{"formula": "CdIn2SnAs4", "sg": "I-42m, tetragonal", "case": "at 300 K", "xc": "r²SCAN+rVV10", "lattice thermal conductivity [W/mK]": 12, "phonon thermal conductivity of the isotopically pure crystal [W/mK]": 12, "κ_ph with boundary scattering for 100 nm grains [W/mK]": 4.3, "lattice component of thermal diffusivity [mm²/s]": 8.6, "isochoric volumetric heat capacity [MJ/(m³ K)]": 1.41, "C_v-weighted anharmonic phonon linewidth as % of frequency": 1.1}
{"formula": "Ag3InGa2Se6", "sg": "I-4, tetragonal", "case": "at 300 K", "xc": "r²SCAN+rVV10", "phonon frequency at 50% of cumulative κ_lat (grain size 100 nm) [cm⁻¹]": 35, "phonon frequency at 90% of cumulative κ_lat (grain size 100 nm) [cm⁻¹]": 95}
{"formula": "monoclinic caesium hydrogen sulphate", "xc": "r²SCAN", "one-dimensional rms displacement of Cs atoms at 298 K [Å]": 0.163, "one-dimensional rms displacement of H atoms at 298 K [Å]": 0.198, "one-dimensional rms displacement of S atoms at 298 K [Å]": 0.145, "one-dimensional rms displacement of O atoms at 298 K [Å]": 0.192}
{"formula": "alpha-LaS2", "sg": "P21/c", "xc": "r²SCAN", "wavenumber shift per unit pressure of the highest-lying mode [cm-1/GPa]": -1.6, "mode Grüneisen parameter γ(ω_max)": -0.27, "minimum of −∂ln ω_i/∂ln V over modes with ω_i ≥ 50 cm-1": -0.27, "B_0 [GPa]": 73}
{"formula": "Sr3FeScO6", "sg": "R-3c, rhombohedral", "xc": "HSE", "clamped-ion dielectric permittivity ε(∞)": 3.90, "refraction index": 1.98, "double refraction": 0.135, "reflectivity below the band gap": 0.107, "electronic polarisability [Å³ per formula unit]": 17.7}
{"formula": "CaCu5-type SrCu5", "xc": "r²SCAN", "average phonon frequency of the Sr atoms [cm⁻¹]": 121, "average phonon frequency of the Cu atoms [cm⁻¹]": 145}
{"formula": "spinel MnIn2O4", "xc": "r²SCAN+U and HSE06", "static relative permittivity": 10}
{"formula": "ordered Mg0.2Cd0.8O", "sg": "I-4, tetragonal", "case": "conduction electrons", "xc": "HSE06 + spin-orbit coupling", "Seebeck coefficient at 600 K and a carrier concentration of 1e+18 cm⁻³ [μV K⁻¹]": -395, "Seebeck coefficient at 600 K and a carrier concentration of 1e+19 cm⁻³ [μV K⁻¹]": -206, "Seebeck coefficient at 600 K and a carrier concentration of 1e+20 cm⁻³ [μV K⁻¹]": -69}
{"formula": "strontium metaantimonate", "sg": "P63/mcm, hexagonal", "case": "at 300 K", "xc": "r²SCAN", "median v_g (heat carriers, lowest-κ direction) [km s⁻¹]": 1.8, "median τ_ph (heat carriers, lowest-κ direction) [ps]": 17}
{"formula": "SrGaAlSe4", "sg": "P4/nbm", "case": "at 600 K", "xc": "r²SCAN+rVV10", "median mean free path of heat carriers [nm]": 11, "median group velocity v_g of the heat carriers [km s⁻¹]": 2.0, "median phonon lifetime (heat-carrying modes) [ps]": 5.6}
{"formula": "Ba3Mg2Cu2P4", "sg": "P-3m1", "xc": "r²SCAN", "formation energy relative to the convex hull [meV/atom]": 8, "cohesive energy E_c [eV/atom]": 3.80, "crystal density [g/cm^3]": 4.45}
{"formula": "TmRh3C", "sg": "Pm-3m, cubic", "xc": "r²SCAN", "average phonon frequency of the Tm atoms [cm⁻¹]": 108, "average phonon frequency of the Rh atoms [cm⁻¹]": 144, "average phonon frequency of the C atoms [cm⁻¹]": 483}
{"formula": "TeS", "sg": "P1, triclinic", "case": "hole carriers", "xc": "HSE06 + spin-orbit coupling", "largest ratio of power factor to scattering time at 300 K with a thermopower of at least 100 μV/K in magnitude [×10¹⁰ W/(m K² s)]": 18}
{"formula": "Sr2ZnN2", "sg": "I4/mmm, tetragonal", "case": "conduction electrons", "xc": "r²SCAN + spin-orbit coupling", "remark": "The undoped crystal's own electrons and holes change the coefficient by 10 μV/K or more up to 10¹⁸ per cm³ at 900 K, and the second set's often at heavier doping and lower temperature too. Those values hang on the gap, and on giving electrons and holes the same relaxation time. r2SCAN usually makes a gap too narrow. HSE06 gives these bands a gap of 1.64 eV", "largest ratio of power factor to scattering time at 300 K with a thermopower of at least 100 μV/K in magnitude [×10¹⁰ W/(m K² s)]": 16}
{"formula": "shcherbinaite (divanadium pentoxide)", "measured": "electronic permittivity 4, refractive index 2.42", "xc": "HSE", "clamped-ion dielectric permittivity ε(∞)": 4.71, "refraction index": 2.17, "double refraction": 0.411, "reflectivity below the band gap": 0.136, "electronic polarisability [Å³ per formula unit]": 11.4}
{"formula": "BaSrW2O8", "sg": "I-4m2, tetragonal", "xc": "r²SCAN", "remark": "signs depend on the cell's orientation", "SHG coefficient d31 [pm/V]": 0.09}